Computed values

formula & symmetry & method & L* value & CIE 1976 a* coordinate & color parameter b* & CIELAB chroma C* \\
\hline
Ir2RuLa6Br3 & C2/m & r2SCAN+rVV10 & 64 & 4 & -4 & 6 \\
IrNiTa & P6_3/mmc & r²SCAN & 73 & 3 & -9 & 9 \\
PtMg11Sr & C2/m & r²SCAN & 90 & 0.00 & 1 & 1 \\
Ga3PdLa & I4mm & r²SCAN & 80 & 0.00 & 6 & 6 \\
AlZnLa & Imma & r²SCAN & 84 & -2 & 0.00 & 2 \\
LaGeI & P-3m1 & r2SCAN+rVV10 & 67 & 7 & 10 & 13 \\
Ta2CuZn & P4mm & r²SCAN & 78 & 2 & 2 & 3 \\
PtTi6Se2 & P-62m & r²SCAN & 81 & 2 & 6 & 6 \\
SnAgMg & I4/mmm & r²SCAN & 93 & 3 & 3 & 5 \\
Pt2CuGe & Cmcm & r²SCAN & 81 & -1 & 6 & 6 \\
HfZr2TiO & P4/mmm & r²SCAN & 82 & -1 & 2 & 2 \\
Y3LaS4 & Cmmm & r²SCAN & 83 & 3 & 28 & 28 \\
ZrCoNiSn & F-43m & r²SCAN & 72 & 2 & -2 & 3 \\
Ga4RhLa & Cmcm & r²SCAN & 82 & 1 & 3 & 3 \\
AlGa4Mg & C2/m & r²SCAN & 94 & -2 & -1 & 2 \\
TbGa & Cmcm & r²SCAN & 72 & 0.00 & 6 & 6 \\